Simulation summary

Crystal & Symmetry & Functional & DOS within ~0.2 eV of E$_F$ [states/eV per atom] & Hill-averaged shear modulus G$_H$ [GPa] & Polycrystalline Young's modulus (Hill) [GPa] & C$_{11}$ [GPa] & C$_{12}$ [GPa] & C$_{13}$ [GPa] \\
\hline
rhombohedral Sc$_2$N & R$\bar{3}$m, No. 166 & rVV10 & 0.849 & 48.14 & 124.7 & 231.6 & 64.31 & 33.08 \\